Q: What does PBEsol give for orthorhombic K2FeSe2 (space group Ibam)?
A: The magnetic moment is 0.80 μB/atom.

Task: estimate the PBEsol result for rhombohedral In7P2As4Sb (space group R3m).
Answer: ΔE_f -0.16 eV per atom